| Compound | Space group | Theory | Bulk modulus [GPa] |
|---|---|---|---|
| rhombohedral ordered In₀.₄Al₀.₆As₀.₄Sb₀.₆ | R3m | PBEsol | 54 |
| rhombohedral ordered Ge₀.₁₂₅Si₀.₈₇₅ | R3 | PBEsol | 87 |
| trigonal TiNb₃C₂P₂ | P3m1 | PET-MAD-S 1.6 (machine-learned potential) | 199 |
| orthorhombic InGaMgO₄ | Imma | PBEsol | 154 |